Computed values

At the PBEsol level, the band of the bend of OH bonded to two Al and Mo (one mode per cell) at the reacting site before the step O-H* + (O)2MoF4* → (O)3MoF3* + HF (earlier: MoF6 binds at O-H and loses F as HF, then the grafted group loses F as HF to another O-H) on hydroxylated alpha-Al$_{2}$O$_{3}$ (0001) carrying 15.3 × 10¹⁴ bridging OH/cm² (in-plane cell area of 1.4 nm²) (remark: not checked against measurements; less sure, as it couples to atoms that were held) shows an IR intensity per cell with the field normal to the surface of 13 km/mol.
According to rev-vdW-DF2, the band of the Al-O stretch of OH bonded to Al (mixed with the bend of OH bonded to Al; 3 modes per cell) at the reacting site before the step O-H* + Hf(NMe2)4 → O-Hf(NMe2)3* + HNMe2 on AlN(10-10), with one OH on each top Al and one H on each top N (0.9 nm² cell) (remark: not checked against measurements) has an IR intensity per cell with the field normal to the surface of 160 km/mol.
At the PBEsol level, the band of the umbrella of CH3 bonded to O (3 modes per cell) at the reacting site before the step O-Hf(OMe)3* → O-HfH(OMe)2* + H2C=O (earlier: Hf(OMe)4 monomer binds at O-H and loses OMe as MeOH) on α-cristobalite SiO2(101) with 4.9 single silanols per nm² (1.6 nm² cell) (remark: not checked against measurements; rough, from few k-points) shows an IR band intensity per simulation cell (sum over both field directions parallel to the surface) of 4.0 km/mol.
At the PBEsol level, the band of the Si-H stretch of SiH3 bonded to Si (the higher in wavenumber of 2 such; one mode per cell) at the reacting site after the step SiH3CH3(g) → SiH3* + CH3* (at two bonded surface atoms (bare Si and bare Si)) on otherwise H-covered Si(110) (1.3 nm² cell) (remark: not checked against measurements; the product may have lower forms) shows an IR intensity per cell with the field normal to the surface of 0.3 km/mol.
At the r2SCAN+rVV10 level, the band of the bend of CH bonded to two C and Ru (mixed with the C-C stretch of CH bonded to two C and Ru; the 3rd highest in wavenumber of 5 such; 6 modes per cell) at the reacting site after the step RuCp2 → C10H9Ru* + H* (RuCp2 dissociates at a C-H bond of a ring) on Ru(0001)-(2×2)-O (hcp hollow, 1/4 ML) (in-plane cell area of 1.0 nm²) (remark: not checked against measurements; the product may have lower forms) shows an IR intensity per cell with the field normal to the surface of 3.0 km/mol.
According to PBEsol, the band of the O-H stretch of weakly hydrogen-bonded OH bonded to Ga (one mode per cell) at the reacting site before the step O-H* + Si2Cl6 → O-Si(SiCl3)Cl2* + HCl (SiCl3 = trichlorosilyl) on amorphous InGaZnO$_{4}$ surface carrying 6.9 × 10¹⁴ OH/cm² (in-plane cell area of 1.2 nm²) (remark: not checked against measurements; one small patch, and a learned potential made the glass; rough, from few k-points) has an IR band intensity per simulation cell (sum over both field directions parallel to the surface) of 410 km/mol.
According to r2SCAN+rVV10, the band of the C-C stretch of CH3 bonded to C (one mode per cell) at the reacting site after the step O-H* + ZnEt2 → O-ZnEt* + C2H6 on hydroxylated monoclinic HfO$_{2}$($\bar{1}$11) slab carrying 2.3 bridging and 2.3 terminal OH groups per square nanometer (in-plane cell area of 1.3 nm²) (remark: not checked against measurements; the product may have lower forms) has an IR intensity per cell with the field normal to the surface of 0.0 km/mol.
According to r2SCAN+rVV10, the band of the bend of SH bonded to Ge (2 modes per cell) at the reacting site before the step S-H* + MoO2Cl2 → S-MoO2Cl* + HCl on dimerized Ge(100)-(2×1) slab with one Ge–SH and one Ge–H bond per dimer (all Ge–SH on the same side of the row) (in-plane cell area of 1.3 nm²) (remark: not checked against measurements) has an IR intensity per cell with the field normal to the surface of 2.0 km/mol.
At the rev-vdW-DF2 level, the band of the umbrella of CH3 bonded to two Rh (one mode per cell) at the reacting site after the step OMe* → O* + CH3* (earlier: OMe is adsorbed alone) on bare Rh(111) (1.0 nm² cell) (remark: not checked against measurements; the product may have lower forms) shows an IR intensity per cell with the field normal to the surface of 2.8 km/mol.
At the rev-vdW-DF2 level, the band of the antisymmetric deformation of CH3 bonded to O (2 modes per cell) at the reacting site before the step OMe* + H* → MeOH (earlier: MeOH dissociates at a bond to H) on bare Ir(111) surface (in-plane cell area of 1.0 nm²) (remark: not checked against measurements) shows an IR intensity per cell with the field normal to the surface of 1.3 km/mol.
According to rev-vdW-DF2, the band of the in-plane vibration of H bonded to three Mo (mixed with the up-and-down vibration of H bonded to three Mo; the higher in wavenumber of 2 such; one mode per cell) at the reacting site before the step OMe* + H* → MeOH (earlier: MeOH dissociates at a bond to H) on bare Mo(110) (1.1 nm² cell) (remark: not checked against measurements) has an IR intensity per cell with the field normal to the surface of 0.3 km/mol.
According to PBEsol, the band of the rock of GeH3 bonded to Si (mixed with the motion of the slab's own bonds; 2 modes per cell) at the reacting site after the step GeH4(g) → GeH3* + H* (at the two atoms of one dimer (bare Si and bare Si)) on clean Si$_{0.5}$Ge$_{0.5}$(001) with the 2×1 reconstruction (in-plane cell area of 2.5 nm²) (remark: not checked against measurements; the product may have lower forms) has an IR intensity per cell with the field normal to the surface of 0.7 km/mol.
According to rev-vdW-DF2, the band of the rock of NH2 bonded to Si (3 modes per cell) at the reacting site before the step N-H* + Ru(EtCp)(dmpd) → N-Ru(EtCp)* + Hdmpd (dmpd = 2,4-dimethylpentadienyl) on NH$_{2}$/NH-terminated β-Si$_{3}$N$_{4}$(0001) (6.0 NH$_{2}$ nm⁻², 6.0 NH nm⁻²) (in-plane cell area of 1.5 nm²) (remark: not checked against measurements) has an IR intensity per cell with the field normal to the surface of 4.6 km/mol.
At the PBEsol level, the band of the symmetric C-H stretch of CH3 bonded to Si (3 modes per cell) at the reacting site after the step O-H* + SiMe3(NMe2) → O-SiMe3* + HNMe2 on hydroxylated hexagonal La$_{2}$O$_{3}$(0001) surface with 10.0 OH/nm² (in-plane cell area of 1.2 nm²) (remark: not checked against measurements; one of several forms of this termination; the product may have lower forms; rough, from few k-points) shows an IR band intensity per simulation cell (sum over both field directions parallel to the surface) of 23 km/mol.